{"compound": "bare Ta(110)", "system": "surface Ta atom (bonded to H and 10 Ta, and to 2 C of the adsorbate; 0.1 Å above the adsorbate-free surface's top heavy atom) beside intact adsorbed acetylacetone (enol), coverage 0.81 per nm²", "method": "RPBE ΔSCF on r2SCAN+rVV10 geometries", "remark": "its lab check passed, but had no case like this", "core-level Ta 4f7/2 binding energy (from the Fermi level, calibrated to one measured line) [eV]": 22.14, "core-level Ta 4f7/2 binding-energy shift (relative to the substrate's own line) [eV]": 0.57}
{"compound": "bare cubic TaN(100), distorted", "system": "surface Ta atom (bonded to 5 N, and to N of the adsorbate; 0.5 Å below the adsorbate-free surface's top heavy atom; one of 3 alike) beside intact adsorbed ZrCp(NMe2)3, coverage 0.65 per nm²", "method": "r2SCAN ΔSCF on r2SCAN+rVV10 geometries", "remark": "its lab check passed, but had no case like this; the thin slab distorts; the surface is metastable, as it has a lower form; the slab is probably too thin, so it may be 0.4 eV off; its calibration, in a metal, may not carry over", "core-level Ta 4f7/2 binding energy (from the Fermi level, calibrated to one measured line) [eV]": 23.95}